First-principles data

- gas-phase reaction AsMe2(NEtMe) → AsMe2 + NEtMe: CCSD(T)//PBE0-D3(BJ) (remark: not checked against measurements) enthalpy of bond dissociation at 298 K 241.4 kJ mol⁻¹
- gas-phase reaction S(OH) → S + OH: CCSD(T)//PBE0-D3(BJ) (remark: not checked against measurements) enthalpy of bond dissociation at 298 K 309.2 kJ mol⁻¹
- gas-phase reaction HfCl4(thf) → HfCl4 + THF, thf: tetrahydrofuran: CCSD(T)//PBE0-D3(BJ) (remark: not checked against measurements) enthalpy of bond dissociation at 298 K 94.8 kJ mol⁻¹
- gas-phase reaction HfCp2(NH2)2 → HfCp2(NH2) + NH2: ωB97M-V//PBE0-D3(BJ) (remark: not checked against measurements) enthalpy of bond dissociation at 298 K 364.6 kJ mol⁻¹, Gibbs free energy change of the reaction at 298 K and 1 bar 317 kJ mol⁻¹, Gibbs free energy change of the reaction at 500 K and 1 bar 286 kJ mol⁻¹, Gibbs free energy change of the reaction at 700 K and 1 bar 256 kJ mol⁻¹
- the gas-phase reaction SiCl2(thf) → SiCl2 + THF, thf: tetrahydrofuran: ωB97M(2)//PBE0-D3(BJ) (remark: not checked against measurements) enthalpy of bond dissociation at 298 K 80.0 kJ mol⁻¹
- gas-phase reaction Mo(C6H6)(CO)3 → Mo(CO)3 + C6H6: ωB97M(2)//PBE0-D3(BJ) (remark: not checked against measurements) enthalpy of bond dissociation at 298 K 292.8 kJ mol⁻¹
- the gas-phase reaction HfF4(PMe3) → HfF4 + PMe3: ωB97M-V//PBE0-D3(BJ) (remark: not checked against measurements) enthalpy of bond dissociation at 298 K 85.1 kJ mol⁻¹, Gibbs free energy change of the reaction at 298 K and 1 bar 42 kJ mol⁻¹, Gibbs free energy change of the reaction at 500 K and 1 bar 10 kJ mol⁻¹, Gibbs free energy change of the reaction at 700 K and 1 bar -22 kJ mol⁻¹
- gas-phase reaction SbBr → Sb + Br: CCSD(T)//PBE0-D3(BJ) enthalpy of bond dissociation at 298 K 242.3 kJ mol⁻¹
- gas-phase reaction SiF3(OEt) → SiF2(OEt) + F: PBE0-D3(BJ) enthalpy of bond dissociation at 298 K 656.3 kJ mol⁻¹, reaction entropy at a temperature of 298 K and a pressure of 1 bar 154 J/(mol K)
- gas-phase reaction Ti(NMe2)3(NEt2) → Ti(NMe2)2(NEt2) + NMe2: CCSD(T)//PBE0-D3(BJ) (remark: not checked against measurements) enthalpy of bond dissociation at 298 K 350.7 kJ mol⁻¹
- gas-phase reaction Sb(NMe2)3 → Sb(NMe2)2 + NMe2: CCSD(T)//PBE0-D3(BJ) (remark: not checked against measurements) enthalpy of bond dissociation at 298 K 237.7 kJ mol⁻¹
- gas-phase reaction Ti(C5Me5)H3 → Ti(C5Me5)H2 + H: PBE0-D3(BJ) (remark: not checked against measurements; a structure keeps a stray imaginary mode) enthalpy of bond dissociation at 298 K 232.9 kJ mol⁻¹, reaction entropy at a temperature of 298 K and a pressure of 1 bar 157 J/(mol K)
- gas-phase reaction AlF3(NHMe2) → AlF3 + HNMe2: ωB97M(2)//PBE0-D3(BJ) (remark: this method missed its lab check) enthalpy of bond dissociation at 298 K 188.0 kJ mol⁻¹
- gas-phase reaction SnH3(CF3) → SnH2(CF3) + H: ωB97M(2)//PBE0-D3(BJ) enthalpy of bond dissociation at 298 K 320.7 kJ mol⁻¹
- gas-phase reaction SiBr4 → SiBr3 + Br: PBE0-D3(BJ) enthalpy of bond dissociation at 298 K 355.2 kJ mol⁻¹, reaction entropy at a temperature of 298 K and a pressure of 1 bar 154 J/(mol K)
- gas-phase reaction InF2(OH) → InF(OH) + F: PBE0-D3(BJ) (remark: not checked against measurements) enthalpy of bond dissociation at 298 K 418.8 kJ mol⁻¹, reaction entropy at a temperature of 298 K and a pressure of 1 bar 132 J/(mol K)
- gas-phase reaction Cu(acac)(CO) → Cu(acac) + CO, acac: acetylacetonato: CCSD(T)//PBE0-D3(BJ) enthalpy of bond dissociation at 298 K 150.2 kJ mol⁻¹
- gas-phase reaction Ir(MeCp)(CO)2 → Ir(CO)2 + MeCp: ωB97M-V//PBE0-D3(BJ) (remark: not checked against measurements; spin-orbit coupling is treated only roughly) enthalpy of bond dissociation at 298 K 378.4 kJ mol⁻¹, Gibbs free energy change of the reaction at 298 K and 1 bar 323 kJ mol⁻¹, Gibbs free energy change of the reaction at 500 K and 1 bar 285 kJ mol⁻¹, Gibbs free energy change of the reaction at 700 K and 1 bar 248 kJ mol⁻¹
- the gas-phase reaction LaCp2(NHMe) → LaCp2 + NHMe: CCSD(T)//PBE0-D3(BJ) (remark: not checked against measurements; a large T1 diagnostic) enthalpy of bond dissociation at 298 K 369.5 kJ mol⁻¹
- the gas-phase reaction GeF4(NCMe) → GeF4 + MeCN, NCMe: acetonitrile: ωB97M-V//PBE0-D3(BJ) (remark: not checked against measurements) enthalpy of bond dissociation at 298 K 28.6 kJ mol⁻¹, Gibbs free energy change of the reaction at 298 K and 1 bar -9 kJ mol⁻¹, Gibbs free energy change of the reaction at 500 K and 1 bar -37 kJ mol⁻¹, Gibbs free energy change of the reaction at 700 K and 1 bar -65 kJ mol⁻¹
- gas-phase reaction GeH3I → GeH2I + H: ωB97M-V//PBE0-D3(BJ) enthalpy of bond dissociation at 298 K 336.4 kJ mol⁻¹, Gibbs free energy change of the reaction at 298 K and 1 bar 299 kJ mol⁻¹, Gibbs free energy change of the reaction at 500 K and 1 bar 273 kJ mol⁻¹, Gibbs free energy change of the reaction at 700 K and 1 bar 246 kJ mol⁻¹
- the gas-phase reaction ZnMe(OiPr) → ZnMe + OiPr: r²SCAN-D4//PBE0-D3(BJ) (remark: not checked against measurements) enthalpy of bond dissociation at 298 K 354.5 kJ mol⁻¹
- the gas-phase reaction AlH2Me → AlHMe + H: CCSD(T)//PBE0-D3(BJ) (remark: not checked against measurements) enthalpy of bond dissociation at 298 K 356.1 kJ mol⁻¹
- gas-phase reaction SiMe3(acac) → SiMe2(acac) + Me, acac: acetylacetonato: CCSD(T)//PBE0-D3(BJ) enthalpy of bond dissociation at 298 K 177.3 kJ mol⁻¹